| compound | case | functional | remark | result |
|---|---|---|---|---|
| atomic Ru adsorbed on Ru(0001) precovered with 1.9 C6H6 per nm² | 1.59 nm² of surface per periodic cell | RPBE//rev-vdW-DF2 | the same calculation in rev-vdW-DF2 missed its lab check on clean surfaces | formation energy relative to Ru(s) 1.81 eV |
| substitutional N at the O site in amorphous InGaZnO$_{4}$ quenched at 3 K/ps | O site originally coordinated by three Ga at 1.89, 1.89 and 1.92 Å, Fermi level at the CBM, relative to ½N$_{2}$ and ½O$_{2}$ | HISS | a learned potential made the glass; not checked against measurements, and a related check on crystals missed; a single hole may be bound too weakly; one site in one model; includes a lasting rearrangement of the glass | formation energy in charge state 0 4.73 eV |
| Al(CH$_{3}$) on the (110) surface of molybdenum | - | rev-vdW-DF2 | this method missed its lab check | E$_{form}$ (ref. Al(s), CH$_{4}$(g), H$_{2}$(g)) -0.63 eV |
| SiHF on the (111) surface of rhodium | - | r2SCAN+rVV10//rev-vdW-DF2 | the same calculation in rev-vdW-DF2 missed its lab check; the slab's lower magnetic state isn't used | formation energy relative to HF(g), SiH$_{4}$(g) and H$_{2}$(g) -2.96 eV |